With DFT-r2SCAN, we obtain for an In atom (bonded to 6 O; to 4 O without the defect; 3.00 Å from the defect) at interstitial H (charge +1; as a hydroxyl; nearest metals Zn at 2.4 Å, Zn at 2.6 Å, In at 2.7 Å, Ga at 3.0 Å and In at 3.0 Å) in a-InGaZnO₄ (cooling rate 270 K/ps) (remark: not checked against measurements; a learned potential made the glass; includes a lasting rearrangement of the glass; without the cell's charged background, about 0.2 eV higher per unit of positive charge; with the core hole its sign may differ) an initial-state In 1s binding-energy shift (relative to its element's mean in the defect-free film) of -0.40 eV and an initial-state In 1s binding-energy shift (relative to the same atom without the defect) of -0.14 eV.